the reaction IrCl(CO)3* → Ir(CO)3* + Cl* on Si-terminated IrSi(011) (axes b < a < c) precovered with 7.6 Si per nm², 1.57 nm² cell | optB88-vdW//rev-vdW-DF2 (remark: the same calculation in rev-vdW-DF2 missed its lab check on clean surfaces' barriers; an adsorbed state may be short-lived; it may split as it lands; no saddle, as the path falls straight to the products; the top lies below the separated reactants or products) | maximum energy along the proposed reaction path, relative to the adsorbed reactant -0.06 eV
HCl* → Cl* + H* elementary step on the (101̄2) facet of NbSi₂ (Si termination, 13.7 O/nm² precoverage), supercell area of 1.53 nm² | RPBE//rev-vdW-DF2 (remark: the surface itself rearranges; the layer rearranges into a lower form than its reference; an adsorbed state may be short-lived; only a state on top of the layer, and a chemisorbed one may have been missed; the layer has a lower arrangement that the search missed; counts from the reactant's rearranged layer; the top may be too high, as its layer is in a higher form than the reactant's; may include a further rebuilding of the surface; a lower path, on which other bonds change too, may exist; no saddle, as the path falls straight to the products) | maximum energy along the proposed reaction path, relative to the adsorbed reactant 0.19 eV
the reaction Ti(CH3NCH2)(N(CH3)2)3* → Ti(N(CH3)2)3* + CH3NCH2* on Si/Ti-terminated Ti5Si3(0001) | RPBE//rev-vdW-DF2 (remark: the program warned about an electronic state; no saddle, as the path falls straight to the products) | maximum energy along the proposed reaction path, relative to the adsorbed reactant 0.29 eV
the reaction Al(C2H5)3* → Al(C2H5)2* + C2H5* on Al-terminated Al3Ti(110) precovered with 10.0 Cl per nm², 1.4 nm² cell | rev-vdW-DF2 (remark: this method missed its lab check on clean surfaces' barriers; the surface itself rearranges; the layer has a lower arrangement that the search missed; may include a further rebuilding of the surface; no saddle was found on the path) | maximum energy along the proposed reaction path, relative to the adsorbed reactant 0.68 eV